{"formula": "wurtzite ZnO", "sg": "P63mc", "case": "Tc on Zn's site, charge +3, spin 1, about C3v symmetry, nucleus: O with 1 Tc at 1.83 Å and 3 Zn at 2.13 to 2.24 Å, 1.83 Å from the atom with the most spin, mean of 3 alike", "xc": "r²SCAN on HSE06 geometries", "remark": "in a test radical the isotropic part was over 25% off the all-electron value", "isotropic hyperfine parameter a for ¹⁷O [MHz]": -6.54, "¹⁷O anisotropic hfi parameter (A∥ − a)/2 [MHz]": -8.50}
{"formula": "bulk NiO crystal", "sg": "Fm-3m", "case": "etch reaction NiO(s) + 2 HCl(g) + 2 CO(g) → NiCl2(CO)2(g) + H2O(g)", "xc": "ωB97M-V//r²SCAN+rVV10", "remark": "only r2SCAN+rVV10 has a lab check's verdict", "overall reaction energy per atom removed [eV]": -0.02}
{"formula": "glassy Ga2O3", "case": "O atom (bonded to 3 Ga at 1.85 to 1.99 Å), quenched sample no. 7, free of defects", "xc": "r²SCAN", "remark": "such values missed their lab check; a learned potential made the glass", "¹⁷O quadrupolar coupling constant C_Q [MHz]": 5.06, "asymmetry η_Q of the quadrupole coupling tensor": 0.41}
{"formula": "CuCl2(001)", "case": "reaction Cu(CH3COO)* + Cl* + CH3COOH(g) → Cu(CH3COO)2* + HCl(g) at a top Cu atom (originally bonded to 4 Cl), 1.67 nm² cell", "xc": "HSE06-D3(BJ)//r²SCAN+rVV10", "remark": "not checked against measurements; a lower magnetic state may exist", "ΔE_rxn for the ligand-uptake step [eV]": 0.56}
{"formula": "bixbyite In2O3", "case": "Sn–vacancy defect pair (SnIn–VO), In sublattice position coordinated by 6 O atoms, mean separation 2.19 Å, total spin magnetization 1 μB (charge state +2), 0 μB (charge state +1)", "xc": "DD-r²SCAN", "remark": "one charge is never the lowest (negative U); the pair isn't bound at some charges; from an extrapolated curve; such barriers missed their lab check, and real ones can be far lower", "height of the crossing point above the initial-state minimum in the configuration coordinate diagram, electron capture at q = +2 [eV]": 0.03, "E_b (Marcus), electron capture, q = +2 [eV]": 0.01}
{"formula": "amorphous mixed oxide of indium, gallium and zinc in the atomic proportions 5:1:6", "case": "Zn atom (with a share of the trapped electrons; neighbours O at 1.93, 2.08 and 2.13 Å; nearest metal Zn at 2.46 Å; 1.64 Å from the defect) at an O vacancy with one H 2.7 Å away (charge -1; as H on metal; the missing O was bonded to 1 In and 3 Zn; the metals nearest to the vacant site are Zn at 1.6 Å, Zn at 1.8 Å, In at 2.0 Å, Zn at 2.2 Å and Zn at 3.1 Å)", "xc": "r²SCAN", "remark": "such values missed their lab check; a learned potential made the glass; it may ionize in a larger cell; metals trap two of the electrons, and in HSE06 such forms are almost never as stable as charge +1", "zinc-67 quadrupolar coupling C_Q [MHz]": -17.0, "asymmetry η_Q of the quadrupole coupling tensor": 0.79}
{"formula": "fcc Cu(111) / L12 Ni3Si(111) junction", "case": "bottom-up, matched 4:1 in-plane cells, ≤ 1.6% lattice strain, aligned close-packed directions", "xc": "r²SCAN + Landauer transport", "remark": "this method missed its lab check on sharp joins of pure metals; an idealized interface; it has moments that may be an artifact", "area-normalized resistance [fΩ m²]": 7.41, "mean electron reflectivity seen from the lower Cu [%]": 90.5, "mean R for electrons entering the interface from the upper Ni3Si [%]": 66.6, "Landauer–Büttiker conductance per unit area [×10¹⁵ S/m²]": 0.1060}
{"formula": "Ru(0001), with a quarter layer of O in hcp hollows (2×2)", "case": "surface O atom (bonded to 3 Ru, and to Si of the adsorbate; 0.1 Å above the adsorbate-free surface's top heavy atom) beside intact adsorbed SiBr4, coverage 0.99 per nm²", "xc": "r²SCAN on r²SCAN+rVV10 geometries", "remark": "at best metastable, as a reacted form is lower", "ground-state q_Bader(O) [e]": -1.33, "Bader charge of O with the core hole (hole charge included) [e]": -0.89}
{"formula": "RuTi", "sg": "Pm-3m, no. 221", "case": "V_Ru–C complex, C coordination: 1 Ru + 4 Ti, vacancy E_f included, reference states: C (diamond) and pure Ru", "xc": "RPBE on rescaled r²SCAN geometries", "remark": "not checked against measurements", "solution energy without ZPE correction [eV]": 2.89}
{"formula": "reaction Ni(iPr-amd)* → Ni(CH3CH(CH3)NC(CH3)NC(CH3)CH3)* + H* on Al-terminated NiAl(100)", "case": "iPr-amd: N,N'-diisopropylacetamidinate", "xc": "harmonic transition-state theory on r²SCAN+rVV10//rev-vdW-DF2", "remark": "the same calculation in rev-vdW-DF2 missed its lab check on barriers; the barrier may be too low, as DFT didn't follow the whole path", "log10 k_fwd (s⁻¹) at 200 °C": 7.9, "log10 k_fwd (s⁻¹) at 300 °C": 8.8, "log10 k_fwd (s⁻¹) at 400 °C": 9.4, "log10 of the reverse rate constant in s⁻¹ at 300 °C, per site at unit coverages": 5.6}
{"formula": "cubic BN", "case": "Si–vacancy defect pair (SiB–VB), charge -1, spin 1/2, about Cs symmetry, nucleus: N with 3 B at 1.47 to 1.48 Å, 2.8 Å from the atom with the most spin, mean of 2 alike", "xc": "PBEsol on HSE06 geometries", "¹⁴N Fermi contact hyperfine constant [MHz]": 7.87, "nitrogen-14 anisotropic hyperfine parameter (A∥ − a)/2 [MHz]": 4.62, "¹⁴N NQCC [MHz]": -2.38, "net unpaired spin inside the atomic Voronoi polyhedron [electrons]": 0.090}
{"formula": "clean (100) surface of CaO", "case": "reaction Ca* + MoF6(g) → [1 Mo in Ca's place, with 4 F adsorbed]* + CaF2(g) at a top Ca atom (originally bonded to 5 O), 1.37 nm^2 surface supercell", "xc": "HSE06-D3(BJ)//r²SCAN+rVV10", "remark": "not checked against measurements", "conversion reaction energy [eV]": -4.81}